Task: estimate the r²SCAN molecular dynamics result for one impact of a neutral 15 eV He atom on bare W(100) (incident along the normal, on a line that passes 0.35 Å from W 1.5 Å below the top and 1.87 Å from W 3.1 Å below the top, slab at 0 K) (remark: not checked against measurements; one trajectory, not a mean).
Answer: kinetic energy of the reflected He 13.49 eV, share of its energy that the reflected He keeps 89.9 %, exit angle of the reflected He (from the normal) 26 degrees and scattering angle of the reflected He (from its incident direction) 154 degrees